DFT results

Zn₂SiO₄-II, point defect V_O⁰, 28-atom supercell, referenced to the pure elements by PBEsol -> defect formation energy 5.0 eV
monoclinic In₂AlSc₃N₆ (C2/m) by mBJ (remark: doubtful) -> hole mass (harmonic mean over directions) 0.668 m_e